First-principles data

Task: estimate the rev-vdW-DF2 result for a substitutional N atom in the top layer of Ru(10-10) (N shifts off the site during geometry optimization) (remark: metastable, as the impurity lies lower away from the site).
Answer: h_N above the clean-surface top atomic plane 0.92 Å, off-center displacement of N 2.15 Å, distance between N and the closest Ru atom 1.81 Å, q_Bader(N) -0.70 e and maximum host-atom displacement 0.17 Å

Task: estimate the rev-vdW-DF2 result for a substitutional N atom in the top layer of Al(111) (N shifts off the site during geometry optimization) (remark: in this small cell a structure with slid planes lies lower).
Answer: h_N above the clean-surface top atomic plane -1.67 Å, off-center displacement of N 1.67 Å, distance between N and the closest Al atom 1.85 Å, q_Bader(N) -2.17 e and maximum host-atom displacement 0.21 Å

Q: What does rev-vdW-DF2 give for N in place of one Mo atom 1.4 Å below the Mo(100) surface (N relaxes off the site) (remark: metastable, as a structure with a displaced host atom lies lower)?
A: The h_N above the clean-surface top atomic plane is 0.29 Å, the off-center displacement of N is 1.73 Å, the distance between N and the closest Mo atom is 2.04 Å, the q_Bader(N) is -1.30 e and the maximum host-atom displacement is 0.46 Å.

Task: estimate the rev-vdW-DF2 result for a substitutional N atom in the top layer of Ti(0001) (N shifts off the site during geometry optimization) (remark: magnetic, but relaxed without spin).
Answer: h_N above the clean-surface top atomic plane -0.93 Å, off-center displacement of N 1.89 Å, distance between N and the closest Ti atom 1.99 Å, q_Bader(N) -1.70 e and maximum host-atom displacement 0.21 Å